Relaxed structures from a DFT study of an ordered monolayer of the silanetriol C10H7F17O3Si (O-H* + R-Si(OH)3 → O-Si(OH)2R* + H2O, R = 1H,1H,2H,2H-perfluorodecyl) on hydroxylated α-Al2O3(1-102), with 4.1 terminal OH and 4.1 bridging OH per nm²; 2.74 molecules per nm², 2 per cell

They can include metastable forms, forms that only their symmetry keeps from distorting, and reference structures, such as a clean host or a free molecule. Many lattices were held, and may come from another functional. Learned potentials proposed many of the starting structures, and made any amorphous part.

A slab (36 Al, 20 C, 34 F, 22 H, 64 O and 2 Si atoms), relaxed in rev-vdW-DF2 with the first 39 atoms held:
178
Lattice="-5.94 9.0178 0 -6.6137 -2.2544 0 0 0 48" pbc="T T F"
H -1.489 0.597 1
H -5.673 2.852 1
H -9.858 5.106 1
O -1.614 0.006 1.743
O -5.799 2.261 1.743
O -9.983 4.515 1.743
H -4.598 1.31 2.362
H -8.782 3.564 2.362
H -6.353 8.073 2.362
O -4.208 0.655 3.026
O -8.393 2.909 3.026
O -5.964 7.418 3.026
O -2.246 2.509 3.115
O -6.431 4.764 3.115
O -10.615 7.018 3.115
Al -2.318 0.653 3.254
Al -6.503 2.907 3.254
Al -10.687 5.162 3.254
Al -5.601 -0.565 3.575
Al -3.171 3.943 3.575
Al -7.356 6.198 3.575
O -7.16 -1.358 4.113
O -6.412 1.123 4.067
O -4.731 3.15 4.113
O -8.915 5.405 4.113
O -3.983 5.632 4.067
O -8.167 7.887 4.067
Al -7.931 0.289 4.807
Al -5.502 4.797 4.807
Al -9.686 7.052 4.807
Al -4.603 1.466 4.877
Al -8.788 3.721 4.877
Al -6.359 8.23 4.877
O -4.794 -0.462 5.235
O -2.807 1.322 5.219
O -8.979 1.793 5.235
O -6.992 3.576 5.219
O -11.176 5.831 5.219
O -6.55 6.302 5.235
O -7.322 -0.103 6.555
O -5.306 1.718 6.576
O -9.491 3.968 6.576
O -4.893 4.406 6.557
O -9.072 6.658 6.556
O -7.061 8.477 6.578
Al -5.512 -0.198 6.943
Al -2.208 0.928 6.917
Al -6.393 3.183 6.92
Al -3.082 4.311 6.945
Al -10.581 5.428 6.915
Al -7.259 6.559 6.947
O -11.323 7.105 7.64
O -3.7 0.092 7.66
O -7.885 2.346 7.667
O -2.952 2.602 7.65
O -7.139 4.852 7.655
O -5.456 6.85 7.668
Al -9.511 7.396 8.348
Al -7.766 0.641 8.378
Al -4.444 1.768 8.384
Al -8.629 4.009 8.395
Al -5.331 5.143 8.387
Al -6.204 8.528 8.383
O -5.95 0.537 8.744
O -1.347 0.973 8.726
O -5.535 3.226 8.73
O -9.715 5.476 8.72
O -3.516 5.038 8.757
O -7.703 7.298 8.761
O -4.297 -1.365 10.052
O -8.447 0.887 10.111
O -3.847 1.367 10.08
O -8.048 3.62 10.1
O -6.027 5.396 10.11
O -5.608 8.13 10.081
Al -2.031 1.249 10.422
Al -6.233 3.502 10.427
Al -10.429 5.712 10.396
Al -5.364 0.134 10.474
Al -9.524 2.361 10.508
Al -7.067 6.881 10.503
O -6.856 -0.725 11.24
O -1.926 -0.443 11.217
O -6.106 1.803 11.19
O -10.304 4.051 11.199
O -4.438 3.795 11.254
O -8.621 6.073 11.253
Al -9.424 7.763 11.713
Al -7.591 0.977 11.934
Al -4.349 2.035 11.976
Al -8.569 4.299 12.017
Al -5.206 5.505 11.953
Al -6.092 8.793 12.029
O -4.422 0.173 12.192
O -8.62 2.426 12.238
O -6.203 6.971 12.215
O -2.489 2.026 12.305
O -6.708 4.283 12.291
O -10.817 6.556 12.304
H -2.199 1.341 12.967
H -6.413 3.613 12.961
H -10.442 5.885 12.959
O -0.745 0.449 13.646
O -5.018 2.549 13.626
O -9.331 4.78 13.631
O -6.878 0.636 13.703
O -4.625 5.168 13.742
H -6.991 -0.416 13.844
H -4.695 4.164 13.908
H -8.746 2.013 14.106
H -0.861 -0.117 14.429
Si -5.704 1.446 14.633
Si -9.986 3.68 14.629
H -3.772 -0.128 14.716
O -9.012 2.387 14.989
C -4.425 0.357 15.457
H -7.419 2.377 15.772
H -3.083 2.057 15.856
O -6.457 2.175 15.878
H -5.002 7.232 15.88
H -4.937 -0.434 16.035
C -10.733 4.385 16.186
F -1.656 -0.104 16.414
C -3.622 1.267 16.409
F -7.7 4.645 16.412
H -9.621 6.229 16.642
H -4.527 5.785 16.755
H -4.303 1.773 17.112
C -9.875 5.268 17.117
C -2.61 0.508 17.234
C -8.563 4.611 17.497
F -7.853 0.174 17.567
F -8.759 3.279 17.823
F -3.217 -0.51 17.939
H -10.434 5.493 18.036
F -6.475 -2.126 18.34
C -1.86 1.419 18.26
F -5.859 3.929 18.328
F -7.262 6.448 18.266
C -7.81 5.265 18.697
F -2.818 1.965 19.071
C -0.782 0.735 19.157
C -6.658 4.412 19.325
F -5.643 0.094 19.402
F -4.786 5.877 19.609
F -8.723 5.532 19.684
F -1.393 -0.217 19.916
F -7.205 3.358 19.996
C -6.606 -0.554 20.122
C -5.753 5.225 20.328
F -7.451 0.374 20.651
F -4.604 3.184 20.787
F -11.352 6.511 20.816
F -6.509 6.152 20.983
F -3.665 -0.615 21.235
C -5.93 -1.341 21.305
F -9.373 2.66 21.31
C -5.061 4.315 21.399
C -4.776 -0.567 22.026
C -3.853 5.007 22.119
F -6.893 -1.627 22.23
F -5.143 0.736 22.188
F -5.994 3.975 22.336
F -10.758 4.071 22.313
F -8.011 7.433 23.21
F -7.74 1.827 23.328
C -4.425 -1.161 23.439
F -3.588 3.015 23.417
F -10.508 6.499 23.423
C -3.506 4.375 23.508
F -2.686 0.454 23.782
C -2.967 -0.862 23.917
C -8.69 2.474 24.036
F -8.475 3.808 23.957
F -5.287 -0.64 24.357
F -4.409 4.814 24.43
F -8.794 7.82 25.221
F -8.595 2.093 25.329

A slab (36 Al, 20 C, 34 F, 22 H, 64 O and 2 Si atoms), relaxed in rev-vdW-DF2 with the first 39 atoms held:
178
Lattice="12.5537 -6.7633 0 2.4292 4.5089 0 0 0 48" pbc="T T F"
H 13.494 -1.657 1
H 9.31 0.597 1
H 5.125 2.852 1
O 13.369 -2.248 1.743
O 9.184 0.006 1.743
O 5 2.261 1.743
H 10.385 -0.945 2.362
H 6.201 1.31 2.362
H 2.016 3.564 2.362
O 10.775 -1.6 3.026
O 6.59 0.655 3.026
O 2.405 2.909 3.026
O 10.308 -4.254 3.115
O 6.123 -1.999 3.115
O 1.938 0.255 3.115
Al 12.665 -1.601 3.254
Al 8.48 0.653 3.254
Al 4.296 2.907 3.254
Al 9.382 -2.82 3.575
Al 5.198 -0.565 3.575
Al 1.013 1.689 3.575
O 12.008 -5.867 4.113
O 7.823 -3.613 4.113
O 12.756 -3.385 4.067
O 3.639 -1.358 4.113
O 8.571 -1.131 4.067
O 4.387 1.123 4.067
Al 11.237 -4.22 4.807
Al 7.052 -1.966 4.807
Al 2.868 0.289 4.807
Al 10.38 -0.788 4.877
Al 6.195 1.466 4.877
Al 2.01 3.721 4.877
O 10.189 -2.716 5.235
O 12.176 -0.933 5.219
O 6.004 -0.462 5.235
O 7.991 1.322 5.219
O 1.819 1.793 5.235
O 3.807 3.576 5.219
O 11.846 -4.611 6.554
O 13.861 -2.791 6.576
O 7.662 -2.358 6.557
O 9.675 -0.538 6.578
O 3.478 -0.106 6.557
O 5.492 1.714 6.577
Al 13.656 -4.709 6.944
Al 9.476 -2.453 6.948
Al 12.773 -1.325 6.92
Al 5.288 -0.199 6.946
Al 8.587 0.924 6.917
Al 4.405 3.178 6.918
O 5.415 -1.911 7.647
O 1.232 0.344 7.647
O 9.598 -4.161 7.651
O 11.281 -2.163 7.664
O 7.097 0.09 7.665
O 2.913 2.344 7.66
Al 11.404 -3.868 8.38
Al 14.718 -2.742 8.378
Al 7.225 -1.621 8.363
Al 10.535 -0.491 8.391
Al 3.036 0.637 8.374
Al 6.356 1.761 8.391
O 11.201 -5.788 8.722
O 13.219 -3.977 8.746
O 7.018 -3.535 8.729
O 2.842 -1.288 8.728
O 9.034 -1.719 8.761
O 4.848 0.542 8.76
O 10.715 -3.615 10.107
O 6.501 -1.359 10.072
O 11.122 -0.878 10.085
O 2.351 0.883 10.095
O 6.944 1.359 10.095
O 2.763 3.621 10.065
Al 10.491 -5.504 10.413
Al 6.317 -3.289 10.417
Al 2.154 -1.027 10.419
Al 13.819 -4.409 10.475
Al 9.677 -2.13 10.513
Al 5.44 0.147 10.506
O 12.294 -5.22 11.228
O 13.044 -2.688 11.186
O 8.869 -0.456 11.208
O 8.127 -2.947 11.262
O 3.941 -0.705 11.266
O 4.703 1.808 11.253
Al 7.314 -1.261 11.744
Al 11.558 -3.512 11.933
Al 14.796 -2.481 11.906
Al 3.162 0.986 11.905
Al 10.603 -0.203 12.081
Al 6.475 2.026 12.076
O 10.559 -2.054 12.238
O 1.652 -0.253 12.241
O 6.382 0.17 12.237
O 2.147 2.443 12.169
O 10.062 -4.711 12.312
O 5.931 -2.479 12.315
H 1.912 -0.95 12.889
H 10.359 -5.403 12.954
H 6.331 -3.151 12.988
O 14.18 -1.944 13.613
O 9.906 0.432 13.639
O 12.37 -3.923 13.719
O 3.518 -1.885 13.702
H 12.262 -4.932 13.841
O 3.513 0.8 13.791
H 2.95 1.508 14.238
H 9.672 -0.223 14.319
Si 13.531 -3.062 14.6
Si 3.689 -0.643 14.683
H 6.026 -0.117 14.845
O 2.167 2.675 15.191
H 3.022 3.133 15.422
C 5.28 -0.398 15.611
O 2.348 -0.706 15.7
H 6.151 -2.394 15.844
H 12.323 -1.242 15.773
H 11.583 -2.812 16.019
C 12.556 -2.296 16.013
H 5.133 0.504 16.236
H 2.256 0.017 16.35
C 5.77 -1.57 16.47
F 12.69 -5.762 16.712
F 7.962 -0.628 16.675
H 4.968 -1.981 17.105
C 13.153 -2.405 17.425
C 6.885 -1.121 17.396
F 8.007 -3.198 17.511
H 13.66 -3.371 17.575
C 11.713 -5.819 17.711
F 11.086 -4.593 17.677
H 12.367 -2.328 18.192
F 6.443 -0.083 18.2
C 7.42 -2.261 18.321
F 2.128 0.765 18.316
F 3.493 3.344 18.652
F 9.552 -1.321 18.824
F 6.343 -2.835 18.947
C 12.431 -5.921 19.116
C 1.25 0.099 19.142
C 8.441 -1.843 19.434
F 3.839 -0.962 19.487
F 12.655 -4.667 19.617
F 9.353 -4.048 19.627
F 14.004 -2.064 19.962
F 7.866 -0.886 20.216
C 8.901 -3.008 20.386
C 3.096 -1.028 20.631
C 1.943 0.036 20.557
F 11.181 -2.38 20.659
F 4.941 2.253 20.687
F 2.451 1.278 20.808
F 7.826 -3.426 21.112
C 10.046 -2.604 21.386
F 5.183 -0.206 21.425
F 1.03 -0.273 21.519
F 7.411 1.489 21.593
F 10.447 -4.914 21.88
C 4.069 -0.843 21.872
F 9.699 -1.455 22.032
F 12.743 -3.501 22.435
C 10.352 -3.691 22.481
C 4.526 -2.168 22.556
F 3.458 -0.075 22.824
F 6.803 -1.538 23.066
F 5.889 1.786 23.203
C 11.675 -3.447 23.283
F 9.314 -3.711 23.367
C 5.666 -2.007 23.618
F 12.082 -5.727 23.925
F 11.614 -2.208 23.856
F 8.346 1.284 24.152
C 11.963 -4.477 24.425
F 5.282 -1.167 24.606
F 13.133 -4.135 25.012
F 10.991 -4.466 25.361

A slab (36 Al, 20 C, 34 F, 22 H, 64 O and 2 Si atoms), relaxed in rev-vdW-DF2 with the first 39 atoms held:
178
Lattice="-5.94 9.0178 0 -6.6137 -2.2544 0 0 0 48" pbc="T T F"
H -1.489 0.597 1
H -5.673 2.852 1
H -9.858 5.106 1
O -1.614 0.006 1.743
O -5.799 2.261 1.743
O -9.983 4.515 1.743
H -4.598 1.31 2.362
H -8.782 3.564 2.362
H -6.353 8.073 2.362
O -4.208 0.655 3.026
O -8.393 2.909 3.026
O -5.964 7.418 3.026
O -2.246 2.509 3.115
O -6.431 4.764 3.115
O -10.615 7.018 3.115
Al -2.318 0.653 3.254
Al -6.503 2.907 3.254
Al -10.687 5.162 3.254
Al -5.601 -0.565 3.575
Al -3.171 3.943 3.575
Al -7.356 6.198 3.575
O -7.16 -1.358 4.113
O -6.412 1.123 4.067
O -4.731 3.15 4.113
O -8.915 5.405 4.113
O -3.983 5.632 4.067
O -8.167 7.887 4.067
Al -7.931 0.289 4.807
Al -5.502 4.797 4.807
Al -9.686 7.052 4.807
Al -4.603 1.466 4.877
Al -8.788 3.721 4.877
Al -6.359 8.23 4.877
O -4.794 -0.462 5.235
O -2.807 1.322 5.219
O -8.979 1.793 5.235
O -6.992 3.576 5.219
O -11.176 5.831 5.219
O -6.55 6.302 5.235
O -7.322 -0.104 6.556
O -5.308 1.714 6.575
O -9.492 3.968 6.58
O -4.887 4.406 6.556
O -9.078 6.659 6.556
O -7.061 8.48 6.576
Al -5.511 -0.2 6.946
Al -2.209 0.925 6.919
Al -6.397 3.174 6.915
Al -3.073 4.303 6.947
Al -10.577 5.441 6.919
Al -7.27 6.569 6.944
O -7.139 4.853 7.64
O -11.323 7.109 7.65
O -3.702 0.09 7.661
O -7.885 2.343 7.672
O -2.954 2.598 7.652
O -5.456 6.859 7.66
Al -5.327 5.148 8.345
Al -7.757 0.628 8.384
Al -4.446 1.752 8.388
Al -8.636 4.023 8.38
Al -9.525 7.407 8.388
Al -6.199 8.53 8.39
O -1.354 0.968 8.729
O -5.527 3.225 8.715
O -9.717 5.482 8.734
O -5.946 0.528 8.757
O -3.518 5.047 8.767
O -7.708 7.303 8.75
O -6.047 5.409 10.048
O -4.267 -1.372 10.112
O -8.458 0.881 10.105
O -3.863 1.368 10.082
O -8.028 3.629 10.08
O -5.607 8.134 10.091
Al -2.066 1.234 10.422
Al -6.221 3.459 10.389
Al -10.393 5.787 10.435
Al -5.319 0.102 10.511
Al -9.503 2.352 10.498
Al -7.136 6.907 10.487
O -6.88 -0.712 11.245
O -1.934 -0.451 11.218
O -6.121 1.806 11.197
O -10.28 4.082 11.24
O -4.431 3.818 11.257
O -8.611 6.04 11.261
Al -5.23 5.522 11.702
Al -7.637 0.978 11.917
Al -8.484 4.273 11.931
Al -6.118 8.807 11.971
Al -4.407 2.027 12.053
Al -9.349 7.769 12.073
O -4.466 0.19 12.22
O -8.616 2.459 12.2
O -6.168 6.94 12.199
O -2.542 2.036 12.299
O -6.616 4.311 12.272
O -10.867 6.539 12.311
H -6.235 3.658 12.937
H -2.254 1.385 12.985
H -10.698 5.872 13.009
O -0.755 0.287 13.656
O -7.042 0.621 13.711
O -5.169 2.554 13.66
O -8.891 4.867 13.716
O -8.683 7.451 13.764
H -7.022 -0.392 13.878
H -8.678 5.876 13.857
H -8.401 4.298 14.364
Si -6.181 1.747 14.625
H -6.124 6.23 14.624
Si -7.509 8.234 14.609
O -7.289 2.898 15.149
C -6.429 6.928 15.419
H -11.123 5.742 15.515
H -4.835 0.039 15.766
O -2.174 0.223 15.788
H -7.951 2.574 15.79
F -4.067 5.391 15.757
C -5.481 0.864 16.109
H -7.062 6.356 16.118
C -5.197 7.441 16.176
H -3.762 2.143 16.475
H -2.564 -0.168 16.59
H -6.323 0.418 16.672
F -8.954 5.146 16.705
C -4.432 6.275 16.769
C -4.695 1.851 16.984
H -5.482 8.121 16.995
H -5.273 2.773 17.168
C -9.7 4.314 17.511
F -9.015 3.128 17.635
F -5.226 5.559 17.646
F -3.684 0.066 18.241
C -4.336 1.296 18.346
F -2.203 2.32 18.471
F -8.068 6.601 18.805
C -9.781 4.959 18.934
F -10.61 6.048 18.873
F -5.463 1.063 19.106
C -3.406 2.262 19.139
F -3.991 3.5 19.102
F -7.429 4.507 19.195
C -8.378 5.449 19.474
F -10.317 4.05 19.79
F -8.491 1.736 20.62
C -3.117 1.933 20.638
F -2.841 0.604 20.774
F -6.472 7.235 20.752
F -7.363 -0.155 20.911
C -8.333 5.725 21.017
C -1.904 2.76 21.215
F -9.286 6.659 21.31
F -4.239 2.22 21.361
F -6.061 5.187 21.499
C -6.941 6.231 21.549
F -8.618 4.565 21.674
F -6.706 2.187 22.551
C -1.968 2.977 22.766
F -11.343 5.301 22.919
F -2.937 3.901 23.036
C -6.998 6.777 23.02
F -7.551 8.022 23
F -6.357 0.182 23.442
C -7.228 1.232 23.375
F -2.298 1.793 23.359
C -5.6 6.89 23.714
F -7.774 5.962 23.793
F -5.098 5.669 23.994
F -7.918 3.102 24.685
C -7.371 1.859 24.803
F -5.1 2.637 24.796
F -5.743 7.574 24.87
F -8.195 1.08 25.564
C -6.016 2.012 25.572
F -5.531 0.81 25.947
F -6.226 2.756 26.681
